DFT results

Within PBEsol, GaSe (I4/mmm) is found to have a density of states within about 0.2 eV of the Fermi energy of 0.217 states/eV per atom and an average Fermi velocity of 4.521 10⁵ m/s.

Within r²SCAN+D3(BJ), C (I4/mmm) is found to have a density of states within about 0.2 eV of the Fermi energy of 0.382 states/eV per atom and an average Fermi velocity of 8.407 10⁵ m/s.

PtAg (R-3m) (at 2.5 GPa) was studied in r2SCAN, where its density of states within about 0.2 eV of the Fermi energy equals 0.606 states/eV per atom and its average Fermi velocity equals 5.936 10⁵ m/s.

Sc2FeZn4Ge2 (I4/mmm) was studied in GAM, where its density of states within about 0.2 eV of the Fermi energy equals 0.517 states/eV per atom, its spin polarization near E_F equals -26.60 % and its highest spin magnetic moment among all atomic sites equals 2.702 μB.